According to scalar-relativistic r2SCAN, an isolated Nb⁰–Hf⁰ atom pair (interaction energy as a fraction of the bare internuclear repulsion, lowest state identified) (remark: not checked against measurements; lacks spin-orbit coupling, which matters here) has a screening function (1.8 Å apart) of 7.16e-06, a screening function (2 Å apart) of -0.000109 and a screening function (2.2 Å apart) of -0.000149. According to scalar-relativistic r2SCAN, an isolated pair of neutral Re and Pb atoms (lowest electronic state found, the interaction energy over the bare nuclei's repulsion) (remark: not checked against measurements) has a screening function (0.45 Å apart) of 0.0410, a screening function (0.5 Å apart) of 0.0316, a screening function (0.6 Å apart) of 0.0196, a screening function (0.7 Å apart) of 0.0128, a screening function (0.8 Å apart) of 0.00852 and a screening function (0.9 Å apart) of 0.00579. According to scalar-relativistic r2SCAN, an isolated pair of neutral Br and Rb atoms (lowest electronic state found, the interaction energy over the bare nuclei's repulsion) (remark: not checked against measurements) has a screening function (0.3 Å apart) of 0.133, a screening function (0.35 Å apart) of 0.105, a screening function (0.4 Å apart) of 0.0834, a screening function (0.45 Å apart) of 0.0672, a screening function (0.5 Å apart) of 0.0555 and a screening function (0.6 Å apart) of 0.0366. According to scalar-relativistic r2SCAN, an isolated Mn⁰–Pb⁰ atom pair (interaction energy as a fraction of the bare internuclear repulsion, lowest state identified) (remark: not checked against measurements) has a screening function (0.8 Å apart) of 0.0128 and a screening function (0.9 Å apart) of 0.00899. At the scalar-relativistic r2SCAN level, an isolated Ba⁰–La⁰ atom pair (interaction energy as a fraction of the bare internuclear repulsion, lowest state identified) (remark: not checked against measurements; r2SCAN's free La atom has a configuration that isn't the lowest in CCSD(T)) shows a screening function (2 Å apart) of 0.000375, a screening function (2.2 Å apart) of 0.000151, a screening function (2.4 Å apart) of 3.34e-05, a screening function (2.6 Å apart) of -2.59e-05 and a screening function (2.8 Å apart) of -6.33e-05. According to scalar-relativistic r2SCAN, an isolated F⁰–Mg⁰ atom pair (interaction energy as a fraction of the bare internuclear repulsion, lowest state identified) (remark: not checked against measurements; the basis may hold a barely bound electron too tightly) has a screening function (0.125 Å apart) of 0.463. At the scalar-relativistic r2SCAN level, an isolated Si⁰–Co⁰ atom pair (interaction energy as a fraction of the bare internuclear repulsion, lowest state identified) (remark: not checked against measurements; r2SCAN's free Co atom has a configuration that isn't the lowest in CCSD(T)) shows a screening function (1.4 Å apart) of 0.00151, a screening function (1.5 Å apart) of 0.000690, a screening function (1.6 Å apart) of 4.17e-05, a screening function (1.8 Å apart) of -0.000741 and a screening function (2 Å apart) of -0.00110. At the scalar-relativistic r2SCAN level, an isolated Be⁰–Te⁰ atom pair (interaction energy as a fraction of the bare internuclear repulsion, lowest state identified) (remark: not checked against measurements) shows a screening function (0.4 Å apart) of 0.114, a screening function (0.45 Å apart) of 0.0952, a screening function (0.5 Å apart) of 0.0803, a screening function (0.6 Å apart) of 0.0566, a screening function (0.7 Å apart) of 0.0396 and a screening function (0.8 Å apart) of 0.0280. At the scalar-relativistic r2SCAN level, an isolated pair of neutral Kr and Tc atoms (lowest electronic state found, the interaction energy over the bare nuclei's repulsion) (remark: not checked against measurements) shows a screening function (0.3 Å apart) of 0.129, a screening function (0.35 Å apart) of 0.101, a screening function (0.4 Å apart) of 0.0809, a screening function (0.45 Å apart) of 0.0657, a screening function (0.5 Å apart) of 0.0521 and a screening function (0.6 Å apart) of 0.0340. According to scalar-relativistic r2SCAN, an isolated Be⁰–La⁰ atom pair (interaction energy as a fraction of the bare internuclear repulsion, lowest state identified) (remark: not checked against measurements) has a screening function (0.125 Å apart) of 0.391, a screening function (0.15 Å apart) of 0.343, a screening function (0.2 Å apart) of 0.266, a screening function (0.25 Å apart) of 0.207, a screening function (0.3 Å apart) of 0.163 and a screening function (0.35 Å apart) of 0.133. According to scalar-relativistic r2SCAN, an isolated pair of neutral Ti and Tc atoms (lowest electronic state found, the interaction energy over the bare nuclei's repulsion) (remark: not checked against measurements; r2SCAN's free Ti atom has a configuration that isn't the lowest in CCSD(T); r2SCAN's free Tc atom has a configuration that isn't the lowest in CCSD(T)) has a screening function (0.9 Å apart) of 0.0111, a screening function (1 Å apart) of 0.00713, a screening function (1.1 Å apart) of 0.00448, a screening function (1.2 Å apart) of 0.00267, a screening function (1.3 Å apart) of 0.00142 and a screening function (1.4 Å apart) of 0.000583. At the scalar-relativistic r2SCAN level, an isolated Rb⁰–Pb⁰ atom pair (interaction energy as a fraction of the bare internuclear repulsion, lowest state identified) (remark: not checked against measurements) shows a screening function (0.35 Å apart) of 0.0827, a screening function (0.4 Å apart) of 0.0653, a screening function (0.45 Å apart) of 0.0517, a screening function (0.5 Å apart) of 0.0410, a screening function (0.6 Å apart) of 0.0269 and a screening function (0.7 Å apart) of 0.0185. At the scalar-relativistic r2SCAN level, an isolated pair of neutral Al and La atoms (lowest electronic state found, the interaction energy over the bare nuclei's repulsion) (remark: not checked against measurements) shows a screening function (0.6 Å apart) of 0.0437, a screening function (0.7 Å apart) of 0.0307 and a screening function (0.8 Å apart) of 0.0219. According to scalar-relativistic r2SCAN, an isolated Ca⁰–Cd⁰ atom pair (interaction energy as a fraction of the bare internuclear repulsion, lowest state identified) (remark: not checked against measurements) has a screening function (2 Å apart) of 0.000657, a screening function (2.2 Å apart) of 0.000401, a screening function (2.4 Å apart) of 0.000247, a screening function (2.6 Å apart) of 0.000155, a screening function (2.8 Å apart) of 7.02e-05 and a screening function (3 Å apart) of 1.66e-05. According to scalar-relativistic r2SCAN, an isolated pair of neutral Ne and Cd atoms (lowest electronic state found, the interaction energy over the bare nuclei's repulsion) (remark: not checked against measurements) has a screening function (3 Å apart) of 1.92e-05. At the scalar-relativistic r2SCAN level, an isolated Ne⁰–Pb⁰ atom pair (interaction energy as a fraction of the bare internuclear repulsion, lowest state identified) (remark: not checked against measurements) shows a screening function (0.25 Å apart) of 0.167, a screening function (0.3 Å apart) of 0.129, a screening function (0.35 Å apart) of 0.102, a screening function (0.4 Å apart) of 0.0818, a screening function (0.45 Å apart) of 0.0663 and a screening function (0.5 Å apart) of 0.0539.